DFT results

[r²SCAN+rVV10] CdGa4As4S (R3m): net spin moment = 0.00 μB per atom
[r²SCAN+rVV10] Al2BaO8Si2 (P-3, trigonal): bulk modulus K = 93 GPa
[DFT (r2SCAN)] Cu3Au-type MnNi3, nitrogen at an interstitial site (N(i)): N–host binding energy for a single guest atom = -0.36 eV, effective volume of one added nitrogen atom = 6.4 Å³, change in total cell magnetisation on addition of one nitrogen atom = 0.66 μB
[optB86b-vdW] ScP5 (P21/m): E_form = -0.50 eV atom⁻¹
[r²SCAN+rVV10] Ag2Al2Te3S (C2): net spin moment = 0.00 μB per atom
[DFT-PBEsol] Ca2Co3O8 (C2/m, monoclinic): E_form = -1.72 eV atom⁻¹
[DFT (r2SCAN)] Mg2HgZn2Se5 (I-4m2): formation energy of the most stable exchange antisite pair = -0.03 eV
[r²SCAN+U] α-MoNiO4 (C2/m, monoclinic): cell volume per atom = 12.3 Å3/atom
[DFT (r2SCAN)] Ga3ZnZr2 (Cm, monoclinic), (20-1) surface plane: E_surf = 1.52 J/m²
[r²SCAN+D4] Y3N2 (Fddd): cell volume per atom = 18.1 Å3/atom
[DFT (r2SCAN)] Ag2Pd6S (Fm-3m, cubic), (311) surface plane: E_vac − E_F = 4.85 eV
[DFT (r2SCAN)] CdMg2O4Zn (Pmn2_1, orthorhombic): E_ST (hole) = 0.265 eV, separation between the STH level and the top of the valence band = 0.99 eV
[DFT (r2SCAN)] Ti3WC4 (R-3m), (01-18) surface: E_surf = 1.60 J/m²
[DFT (r2SCAN)] La2Ru2Y3 (C2/m, monoclinic): bulk modulus K = 47 GPa
[hybrid DFT (HSE06)] Ba2F2O2 (Cmce, orthorhombic): calculated energy gap = 4.34 eV
[r²SCAN+rVV10] C6O3N6 (P21): shear modulus of elasticity = 4 GPa, Young's modulus = 10 GPa
[r²SCAN+rVV10] AsCa (P-62m, hexagonal): E_form = -1.29 eV atom⁻¹
[a learned potential, on slabs that it relaxed and DFT didn't] EuGe4In2Ir4 (I-42m, tetragonal): weighted surface energy ⟨γ⟩ from the Wulff construction (slabs optimised with an ML potential, not with DFT) = 1.68 J/m², surface area share of the dominant form in the equilibrium morphology (slabs relaxed by ML potential, not DFT) = 28 %, flatness of the Wulff polyhedron based on surface slabs relaxed only with a machine-learned force field = 1, elongation of the equilibrium crystal shape from slabs relaxed with a machine-learned potential rather than DFT = 1.05, Wulff shape sphericity (MLIP-relaxed slabs, no DFT relaxation) = 0.98
[r²SCAN+rVV10] Cu2Se2SiTe2Zn (C2, monoclinic), (100) surface plane (remark: may be polar): E_surf = 0.83 J/m²
[r²SCAN+rVV10] LaMnSb2 (P4/nmm, tetragonal): density = 6.89 g cm⁻³, energy relative to competing phases = 16 meV atom⁻¹, cohesive energy of the solid = 4.18 eV atom⁻¹, DOS at the Fermi level = 0.24 per eV per atom
[HSE06+D3] Tl2MoOF5 (I4mm) (remark: the magnetic order is undecided): maximum local magnetic moment = 0.43 μB, magnetization = 0.06 T, energy of the lowest non-ferromagnetic order relative to the ferromagnetic state = 0.0 meV per magnetic atom
[hybrid DFT (HSE06)] KCdI3 (C2/c): cell volume per atom = 48.8 Å3/atom
[DFT (r2SCAN)] Ga2PdSr (Cmcm, orthorhombic), neutral vacancy on the strontium sublattice (V(Sr)), Sr-rich: formation energy = 2.65 eV
[r²SCANh] CoO32S8Te7 (P1, triclinic) (remark: the magnetic order is undecided): net spin moment = 0.06 μB per atom
[DFT (r2SCAN)] SrTa2O3(PO4)2 (R-3m): net spin moment = 0.00 μB per atom
[DFT (r2SCAN)] B4BaPt6 (P-3m1, trigonal): shear modulus of elasticity = 40 GPa, Young's modulus = 113 GPa
[DFT (r2SCAN)] Na6PdSi2 (R-3m), (01-12) surface: E_surf = 0.39 J/m²
[the study of adsorption in HSE06 (starting from r²SCAN's structures)] Cu2P2Th (P-3m1, trigonal), (10-11) surface plane, slab: large (remark: at this coverage): HSE06 adsorption energy of H = 0.99 eV
[r²SCANh] Cu2MgSnTe4 (I-42m, tetragonal): calculated E_g (direct) = 0.95 eV, density = 5.42 g cm⁻³, energy relative to competing phases = 9 meV atom⁻¹
[vdW-DF-cx] Bi2Sn2Se5 (P-3m1): density = 7.02 g cm⁻³, energy relative to competing phases = 3 meV atom⁻¹; vs observed: Bi2Sn2Se5 (orthorhombic): density 6.7046 g/cm³ (calculated from X-ray cell)
[DFT (r2SCAN)] Ce3Te4 (I-43d), (211) surface: H adsorption energy (r2SCAN) = -0.566 eV, *CO adsorption energy ΔE from r2SCAN = -2.23 eV, E_ads(H) − E_ads(CO) (r²SCAN) = 1.67 eV
[r²SCAN+rVV10] Y6WO12 (R-3): net spin moment = 0.00 μB per atom